First-principles data

compound  case  method  remark  result
CCCHCHO* → CHCHCC* + O* on Ir(100)  -  harmonic transition-state theory on optB88-vdW//rev-vdW-DF2  the same calculation in rev-vdW-DF2 missed its lab check on barriers  log10 of the forward rate constant in s⁻¹ (200 °C) 4.3; log10 of the forward rate constant in s⁻¹ (300 °C) 5.8; log10 of the forward rate constant in s⁻¹ (400 °C) 6.8; log10 of the backward rate constant in s⁻¹ (300 °C, per site at unit coverages) 3.1
MoO$_2$(acac)2* → MoO(acac)2* + O* on Mo(321), Al precoverage 5.4 nm⁻²  1.67 nm² cell, acac: acetylacetonate  harmonic transition-state theory on rev-vdW-DF2  this method missed its lab check on clean surfaces' barriers; may be too fast, as any rise to the separated fragments isn't counted  log10 of the forward rate constant in s⁻¹ (200 °C) 3.1; log10 of the forward rate constant in s⁻¹ (300 °C) 5.1; log10 of the forward rate constant in s⁻¹ (400 °C) 6.5; log10 of the reaction probability per collision from the gas (300 °C) 0.0